Computed values

Within r²SCAN, the S_O-Si_Hf complex in monoclinic hafnium oxide (#14) (q = 0, 4-coordinate O site, point group C1) is found to have a mean Si–O distance (defect Si to 2 O neighbours) of 1.681 Å and a total spin magnetic moment of 0 μB. The N_O-Si_Ga complex in IGZO (#10) (C1-symmetry configuration with q = +2, row-wise Ga–Zn order) was studied in r²SCAN, where its mean Si–O distance (defect Si to 2 O neighbours) equals 1.655 Å, its nitrogen–oxygen bond distance in the defect center equals 1.595 Å and its total spin magnetic moment equals 0 μB.